Computed values

Ni₂TaV₅ in #115 | DFT (r2SCAN) | volume 13.1 Å³/atom
CdLi₃Rb₃S₆Zn₂ in #22 | DFT (r2SCAN) | volume 22.5 Å³/atom